Simulation summary

formula; space group; case; functional; remark; result
tetragonal SrTiPt2Ga; I-4m2; -1.5% equibiaxial strain in (001); hybrid DFT (HSE06); -; "density of states within about 0.2 eV of the Fermi energy 0.737 states/eV per atom; energy difference ΔE with respect to the unstrained lattice 3.440 meV per atom; mean in-plane stress σ_∥ (positive = tensile) -1.717 GPa"
InGaS2; R3m; -1% uniaxial strain along [0001]; DFT-LDA; -; "energy difference ΔE with respect to the unstrained lattice 0.274 meV per atom; tension-positive uniaxial stress -0.406 GPa"
tetragonal Ga3P2Sb; I-4m2; -; N12; -; mean atomic volume 22.4 Å3/atom
PdAl2; Fm-3m; +4.5% shear strain between [110] and [001]; PET-MAD-S 1.6 (machine-learned potential); without LO-TO splitting; highest Γ-point phonon frequency 276 cm-1